Calculated properties

SrLaAuSTe2 (Cmcm), -0.8% biaxial strain in the (001) plane | PET-OMat-S (machine-learned potential) | E$_{strain}$ 0.995 meV/atom | mean in-plane stress σ$_∥$ (positive = tensile) -0.684 GPa